DFT-r2SCAN gives NaCeFe4As4 (No. 123) a magnetization M of 0.00 Bohr magnetons per atom.